Calculated properties

Crystal	Case	Theory	Remark	Result
gas-phase reaction SnMe3(OSiMe3) → SnMe3 + OSiMe3	-	CCSD(T)//PBE0-D3(BJ)	not checked against measurements	BDE at 298 K 433.8 kJ/mol
gas-phase reaction Li(NH2) → Li + NH2	-	ωB97M-V//PBE0-D3(BJ)	not checked against measurements	BDE at 298 K 309.4 kJ/mol; G(products) − G(reactants) at 298 K and 1 bar 277 kJ/mol; G(products) − G(reactants) at 500 K and 1 bar 255 kJ/mol; G(products) − G(reactants) at 700 K and 1 bar 233 kJ/mol
gas-phase reaction Ba(acac)2 → Ba(acac) + acac	acac: acetylacetonato	r²SCAN-D4//PBE0-D3(BJ)	not checked against measurements	BDE at 298 K 462.2 kJ/mol
gas-phase reaction ZnMe(StBu) → ZnMe + StBu	-	CCSD(T)//PBE0-D3(BJ)	not checked against measurements	BDE at 298 K 350.1 kJ/mol
gas-phase reaction SiH3(OCH2CF3) → SiH3 + OCH2CF3	-	ωB97M(2)//PBE0-D3(BJ)	not checked against measurements	BDE at 298 K 467.7 kJ/mol
gas-phase reaction AlMe2F → AlMeF + Me	-	ωB97M(2)//PBE0-D3(BJ)	not checked against measurements	BDE at 298 K 352.5 kJ/mol
gas-phase reaction ZrCl4(C2H4) → ZrCl4 + C2H4	-	ωB97M-V//PBE0-D3(BJ)	not checked against measurements	BDE at 298 K 21.0 kJ/mol; G(products) − G(reactants) at 298 K and 1 bar -16 kJ/mol; G(products) − G(reactants) at 500 K and 1 bar -43 kJ/mol; G(products) − G(reactants) at 700 K and 1 bar -68 kJ/mol
the gas-phase reaction Ti(NH2)(OMe)3 → Ti(OMe)3 + NH2	-	ωB97M(2)//PBE0-D3(BJ)	not checked against measurements	BDE at 298 K 338.6 kJ/mol
gas-phase reaction InMe(OMe)2 → InMe(OMe) + OMe	-	CCSD(T)//PBE0-D3(BJ)	not checked against measurements	BDE at 298 K 308.2 kJ/mol
gas-phase reaction Rh(Me-amd)(CO)2 → Rh(CO)2 + Me-amd	Me-amd: N,N'-dimethylacetamidinato	ωB97M(2)//PBE0-D3(BJ)	not checked against measurements; far from the other functionals	BDE at 298 K 405.3 kJ/mol
the gas-phase reaction TaCl4(NH2) → TaCl3(NH2) + Cl	-	CCSD(T)//PBE0-D3(BJ)	-	BDE at 298 K 379.3 kJ/mol
the gas-phase reaction MoCl5(PMe3) → MoCl5 + PMe3	-	PBE0-D3(BJ)	this method missed its lab check	BDE at 298 K 146.3 kJ/mol; reaction entropy at 298 K and 1 bar 162 J/(mol K)
gas-phase reaction ReMe(CO)5 → ReMe(CO)4 + CO	-	CCSD(T)//PBE0-D3(BJ)	not checked against measurements	BDE at 298 K 151.9 kJ/mol
the gas-phase reaction SBr2 → SBr + Br	-	r²SCAN-D4//PBE0-D3(BJ)	not checked against measurements	BDE at 298 K 204.4 kJ/mol
gas-phase reaction BEtCl2 → BCl2 + Et	-	CCSD(T)//PBE0-D3(BJ)	not checked against measurements	BDE at 298 K 426.7 kJ/mol
gas-phase reaction WFCl5 → WFCl4 + Cl	-	ωB97M(2)//PBE0-D3(BJ)	-	BDE at 298 K 216.5 kJ/mol
gas-phase reaction PdCl → Pd + Cl	-	PBE0-D3(BJ)	not checked against measurements	BDE at 298 K 290.0 kJ/mol; reaction entropy at 298 K and 1 bar 81 J/(mol K)
gas-phase reaction Ti(NMe2)3(SH) → Ti(NMe2)3 + SH	-	r²SCAN-D4//PBE0-D3(BJ)	not checked against measurements	BDE at 298 K 368.8 kJ/mol
the gas-phase reaction InF3 → InF2 + F	-	PBE0-D3(BJ)	not checked against measurements	BDE at 298 K 409.1 kJ/mol; reaction entropy at 298 K and 1 bar 141 J/(mol K)
gas-phase reaction GeMe3(SiCl3) → GeMe3 + SiCl3	-	CCSD(T)//PBE0-D3(BJ)	-	BDE at 298 K 329.3 kJ/mol
gas-phase reaction SiMe3(NHtBu) → SiMe3 + NHtBu	-	CCSD(T)//PBE0-D3(BJ)	not checked against measurements	BDE at 298 K 425.9 kJ/mol
gas-phase reaction TiF(OH)3 → TiF(OH)2 + OH	-	ωB97M(2)//PBE0-D3(BJ)	not checked against measurements	BDE at 298 K 440.8 kJ/mol
gas-phase reaction Ti(NMe2)4(AsH3) → Ti(NMe2)4 + AsH3	-	CCSD(T)//PBE0-D3(BJ)	not checked against measurements; a ligand is only loosely held	BDE at 298 K 13.8 kJ/mol
gas-phase reaction NbCl5(SMe2) → NbCl5 + Me2S	-	CCSD(T)//PBE0-D3(BJ)	not checked against measurements	BDE at 298 K 86.4 kJ/mol
the gas-phase reaction HfCl2(OH)2 → HfCl(OH)2 + Cl	-	PBE0-D3(BJ)	not checked against measurements	BDE at 298 K 505.7 kJ/mol; reaction entropy at 298 K and 1 bar 132 J/(mol K)
gas-phase reaction SnMe3(NEtMe) → SnMe2(NEtMe) + Me	-	r²SCAN-D4//PBE0-D3(BJ)	-	BDE at 298 K 242.2 kJ/mol
the gas-phase reaction CoCp(CO)(SMe2) → CoCp(CO) + Me2S	-	CCSD(T)//PBE0-D3(BJ)	a ground state's spin is unsure; a large T1 diagnostic	BDE at 298 K 119.9 kJ/mol
gas-phase reaction AlMe2(SMe) → AlMe2 + SMe	-	ωB97M(2)//PBE0-D3(BJ)	not checked against measurements	BDE at 298 K 386.1 kJ/mol
gas-phase reaction RhCp(C2H4)2 → RhCp(C2H4) + C2H4	-	r²SCAN-D4//PBE0-D3(BJ)	not checked against measurements	BDE at 298 K 180.8 kJ/mol
gas-phase reaction Ge(dmae)2 → Ge(dmae) + dmae	dmae: 2-dimethylaminoethoxo	PBE0-D3(BJ)	not checked against measurements	BDE at 298 K 369.5 kJ/mol; reaction entropy at 298 K and 1 bar 220 J/(mol K)
gas-phase reaction Ge(vinyl)4 → Ge(vinyl)3 + vinyl	-	r²SCAN-D4//PBE0-D3(BJ)	not checked against measurements	BDE at 298 K 316.7 kJ/mol
gas-phase reaction SnH3(NMe2) → SnH3 + NMe2	-	ωB97M-V//PBE0-D3(BJ)	not checked against measurements	BDE at 298 K 248.3 kJ/mol; G(products) − G(reactants) at 298 K and 1 bar 198 kJ/mol; G(products) − G(reactants) at 500 K and 1 bar 164 kJ/mol; G(products) − G(reactants) at 700 K and 1 bar 131 kJ/mol